First-principles data

[TASK] V_O + 2 H near the a-HfO₂/a-InGaZn₄O₇ interface, 0.2 Å into the amorphous HfO2 from interface 1 (remark: one site in one model; one charge is only metastable; a nearby site is lower; a lower state of another sort isn't counted; includes a wider rearrangement of the stack; the same calculation in HSE06 missed its lab check): E_t − E_v (+2/+1), a-InGaZn₄O₇ = 4.89 eV, E_t − E_v (+2/0), a-InGaZn₄O₇ = 2.65 eV